DFT results

Ag(100)|MgO|NiO|NiO at −0.5% strain by VASP (PBE+U) → Φ 3.56 eV, ordering energy ΔE 52.1 meV, work of separation 0.365 J m⁻²
Pd(100)|NiO|NiO|MgO at +0.4% strain by PBE+U → Φ 3.57 eV, ordering energy ΔE 87.7 meV, work of separation 0.824 J m⁻²